Q: What does DFT-r2SCAN give for Si: silicon with 1 B added and 2 Si removed, structure c6f3a9?
A: The energy from the start is -3.45 eV.